Calculated properties

Within transition-state theory on HSE06-D3(BJ)//r2SCAN+rVV10, the reaction H(g) + CH3* → CH2* + H2(g) (abstraction by a radical) at a surface C atom at a step's edge on otherwise H-terminated 4H-SiC(0001) with bilayer steps (a neighbouring C bears H, 2.62 nm² cell) (remark: r2SCAN+rVV10 missed its lab check on barriers) is found to have a log10 of the rate of crossing the barrier in s⁻¹ (from the gas at 1 Torr, per free site, 1100 °C) of 4.5, a log10 of the rate of crossing the barrier in s⁻¹ (from the gas at 1 Torr, per free site, 1350 °C) of 4.7 and a log10 of the rate of crossing the barrier in s⁻¹ (from the gas at 1 Torr, per free site, 1600 °C) of 4.8.
Within transition-state theory on ωB97M-V//r2SCAN+rVV10, the etch step (*NH)3SiF + HF(g) → (*NH)2SiF2 + *NH2 (HF breaking the Si-N back bond; NH in place of three of the site's O neighbours) on α-cristobalite SiO2(101) with 4.9 single silanols per nm² (1.63 nm² cell) (remark: r2SCAN+rVV10 missed its lab check on barriers) is found to have a log10 of the rate of crossing the barrier in s⁻¹ (from the gas at 1 Torr, per free site, 25 °C) of -7.2, a log10 of the rate of crossing the barrier in s⁻¹ (from the gas at 1 Torr, per free site, 250 °C) of -3.2, a log10 of the rate of crossing the barrier in s⁻¹ (from the gas at 1 Torr, per free site, 600 °C) of -1.1, a log10 of the rate constant of crossing the barrier in s⁻¹ (from the adsorbed state, 25 °C) of -7.0, a log10 of the rate constant of crossing the barrier in s⁻¹ (from the adsorbed state, 250 °C) of 1.1 and a log10 of the rate constant of crossing the barrier in s⁻¹ (from the adsorbed state, 600 °C) of 5.3.
The reaction SiH2(g) + Cl* → SiH2Cl* (insertion in a surface bond) at a surface Si atom on Si(110) surface with Cl termination (1.25 nm² cell) was studied in transition-state theory on HSE06-D3(BJ)//r2SCAN+rVV10 with a CCSD(T) cluster correction (remark: not checked against measurements; a structure isn't fully relaxed; includes the strain of a crowded layer), where its log10 of the rate of crossing the barrier in s⁻¹ (from the gas at 1 Torr, per free site, 400 °C) equals 0.2, its log10 of the rate of crossing the barrier in s⁻¹ (from the gas at 1 Torr, per free site, 600 °C) equals 0.6, its log10 of the rate of crossing the barrier in s⁻¹ (from the gas at 1 Torr, per free site, 800 °C) equals 0.9 and its log10 of the rate of crossing the barrier in s⁻¹ (from the gas at 1 Torr, per free site, 1000 °C) equals 1.2.
The reaction BH3(g) → BH2* + H* (dissociative adsorption; BH2 goes to the Ge atom and H to the Sn atom) at neighbouring atoms of two dimers in one row (bare Ge and bare Sn) on clean Ge(001)-2×1 (2.56 nm² cell) was studied in transition-state theory on rev-vdW-DF2//r2SCAN+rVV10 (remark: r2SCAN+rVV10 missed its lab check on barriers; a higher saddle may lie on the way), where its log10 of the rate of crossing the barrier in s⁻¹ (from the gas at 1 Torr, per free site, 300 °C) equals 4.0, its log10 of the rate of crossing the barrier in s⁻¹ (from the gas at 1 Torr, per free site, 400 °C) equals 3.8, its log10 of the rate of crossing the barrier in s⁻¹ (from the gas at 1 Torr, per free site, 500 °C) equals 3.6, its log10 of the rate constant of crossing the barrier in s⁻¹ (from the adsorbed state, 300 °C) equals 5.0, its log10 of the rate constant of crossing the barrier in s⁻¹ (from the adsorbed state, 400 °C) equals 6.2 and its log10 of the rate constant of crossing the barrier in s⁻¹ (from the adsorbed state, 500 °C) equals 7.2.
The reaction SiH3Cl(g) → SiH3* + Cl* (dissociative adsorption; SiH3 goes to the Ge atom and Cl to the Si atom) at the two atoms of one dimer (bare Si and bare Ge) on otherwise H-passivated Si(001)-2×1 surface (2.36 nm² cell) was studied in transition-state theory on RPBE//r2SCAN+rVV10 (remark: r2SCAN+rVV10 missed its lab check on barriers), where its log10 of the rate of crossing the barrier in s⁻¹ (from the gas at 1 Torr, per free site, 400 °C) equals -1.4, its log10 of the rate of crossing the barrier in s⁻¹ (from the gas at 1 Torr, per free site, 600 °C) equals -0.6, its log10 of the rate of crossing the barrier in s⁻¹ (from the gas at 1 Torr, per free site, 800 °C) equals 0.0 and its log10 of the rate of crossing the barrier in s⁻¹ (from the gas at 1 Torr, per free site, 1000 °C) equals 0.4.
The reaction Si2H6(g) → Si2H5* + H* (dissociative adsorption) at the two atoms of one dimer (bare Si and bare Si) on clean Si(001)-2×1, with one Sn atom just under the site (2.36 nm² cell) was studied in transition-state theory on RPBE//r2SCAN+rVV10 (remark: r2SCAN+rVV10 missed its lab check on barriers), where its log10 of the rate of crossing the barrier in s⁻¹ (from the gas at 1 Torr, per free site, 400 °C) equals -0.9, its log10 of the rate of crossing the barrier in s⁻¹ (from the gas at 1 Torr, per free site, 600 °C) equals -0.3, its log10 of the rate of crossing the barrier in s⁻¹ (from the gas at 1 Torr, per free site, 800 °C) equals 0.2 and its log10 of the rate of crossing the barrier in s⁻¹ (from the gas at 1 Torr, per free site, 1000 °C) equals 0.5.
The reaction N-H* + Si2H6 → N-SiH3* + SiH4 (first ligand exchange) on NH<sub>2</sub>/NH-terminated β-Si<sub>3</sub>N<sub>4</sub>(0001) (6.0 NH<sub>2</sub> nm⁻², 6.0 NH nm⁻²) (1.50 nm² cell) was studied in transition-state theory on RPBE//r2SCAN+rVV10 (remark: r2SCAN+rVV10 missed its lab check on barriers), where its log10 of the rate of crossing the barrier in s⁻¹ (from the gas at 1 Torr, per free site, 100 °C) equals -21.8, its log10 of the rate of crossing the barrier in s⁻¹ (from the gas at 1 Torr, per free site, 200 °C) equals -16.9, its log10 of the rate of crossing the barrier in s⁻¹ (from the gas at 1 Torr, per free site, 300 °C) equals -13.6 and its log10 of the rate of crossing the barrier in s⁻¹ (from the gas at 1 Torr, per free site, 400 °C) equals -11.3.
The etch step (*Ge)2(*GeH)GeH + CF2(g) → (*Ge)2GeH-CF2-*GeH (CF2 inserting into the Ge-Ge dimer bond) on H/Ge(100)-(2×1) with H-Ge-Ge-H dimers (1.28 nm² cell) was studied in transition-state theory on r2SCAN+rVV10 (remark: this method missed its lab check on barriers), where its log10 of the rate of crossing the barrier in s⁻¹ (from the gas at 1 Torr, per free site, 25 °C) equals -6.3, its log10 of the rate of crossing the barrier in s⁻¹ (from the gas at 1 Torr, per free site, 250 °C) equals -3.0, its log10 of the rate of crossing the barrier in s⁻¹ (from the gas at 1 Torr, per free site, 600 °C) equals -1.1, its log10 of the rate constant of crossing the barrier in s⁻¹ (from the adsorbed state, 25 °C) equals 1.3 and its log10 of the rate constant of crossing the barrier in s⁻¹ (from the adsorbed state, 250 °C) equals 5.5.
Within transition-state theory on r2SCAN+rVV10, the etch step CF4(g) → CF3 (on 1 Pd) + F (on 3 Pd) (CF4 breaking its C-F bond) on bare Pd(111) (1.05 nm² cell) (remark: not checked against measurements; r2SCAN+rVV10's magnetism here may be an artefact) is found to have a log10 of the rate of crossing the barrier in s⁻¹ (from the gas at 1 Torr, per free site, 25 °C) of -28.8, a log10 of the rate of crossing the barrier in s⁻¹ (from the gas at 1 Torr, per free site, 250 °C) of -14.4, a log10 of the rate of crossing the barrier in s⁻¹ (from the gas at 1 Torr, per free site, 600 °C) of -6.6, a log10 of the rate constant of crossing the barrier in s⁻¹ (from the adsorbed state, 25 °C) of -23.1, a log10 of the rate constant of crossing the barrier in s⁻¹ (from the adsorbed state, 250 °C) of -7.2 and a log10 of the rate constant of crossing the barrier in s⁻¹ (from the adsorbed state, 600 °C) of 1.3.
The ligand transfer F* + SiCl3(CH3) → Cl* + SiFCl2(CH3), which hands Cl to the added Al atom (originally bonded to 5 F) on defective α-AlF<sub>3</sub>(01-12) surface with one AlF<sub>3</sub> added as an ad-unit (1.92 nm² cell) was studied in transition-state theory on r2SCAN+rVV10 (remark: this method missed its lab check on barriers; a lower path may exist; the barrier may be largely the molecule's release from another site), where its log10 of the rate of crossing the barrier in s⁻¹ (from the gas at 1 Torr, per free site, 150 °C) equals -9.9, its log10 of the rate of crossing the barrier in s⁻¹ (from the gas at 1 Torr, per free site, 250 °C) equals -8.0, its log10 of the rate of crossing the barrier in s⁻¹ (from the gas at 1 Torr, per free site, 350 °C) equals -6.6, its log10 of the rate constant of crossing the barrier in s⁻¹ (from the adsorbed state, 150 °C) equals -6.7, its log10 of the rate constant of crossing the barrier in s⁻¹ (from the adsorbed state, 250 °C) equals -3.1 and its log10 of the rate constant of crossing the barrier in s⁻¹ (from the adsorbed state, 350 °C) equals -0.7.
Within transition-state theory on r2SCAN+rVV10, the etch step NF3(g) → F (on 2 Hf) + NF2 (on 1 Hf) (NF3 breaking its N-F bond) on bare m-HfO<sub>2</sub>(001) surface (1.06 nm² cell) (remark: not checked against measurements; the surface is metastable, as it has a lower form) is found to have a log10 of the rate of crossing the barrier in s⁻¹ (from the gas at 1 Torr, per free site, 600 °C) of 4.3, a log10 of the rate constant of crossing the barrier in s⁻¹ (from the adsorbed state, 25 °C) of 11.2, a log10 of the rate constant of crossing the barrier in s⁻¹ (from the adsorbed state, 250 °C) of 11.8 and a log10 of the rate constant of crossing the barrier in s⁻¹ (from the adsorbed state, 600 °C) of 12.2.
Within transition-state theory on HSE06-D3(BJ)//r2SCAN+rVV10, the reaction Ge2H6(g) → GeH3* + GeH3* (dissociative adsorption) at the two atoms of one dimer (bare Ge and bare Ge) on (001)-(2×1) surface of Si<sub>0.75</sub>Ge<sub>0.25</sub> strained to silicon (−1.0%), hydrogen-terminated away from the reaction site (2.36 nm² cell) (remark: r2SCAN+rVV10 missed its lab check on barriers; one random arrangement of the alloy) is found to have a log10 of the rate of crossing the barrier in s⁻¹ (from the gas at 1 Torr, per free site, 400 °C) of -0.2, a log10 of the rate of crossing the barrier in s⁻¹ (from the gas at 1 Torr, per free site, 600 °C) of 0.3, a log10 of the rate of crossing the barrier in s⁻¹ (from the gas at 1 Torr, per free site, 800 °C) of 0.7, a log10 of the rate of crossing the barrier in s⁻¹ (from the gas at 1 Torr, per free site, 1000 °C) of 0.9, a log10 of the rate constant of crossing the barrier in s⁻¹ (from the adsorbed state, 400 °C) of 5.9 and a log10 of the rate constant of crossing the barrier in s⁻¹ (from the adsorbed state, 600 °C) of 7.4.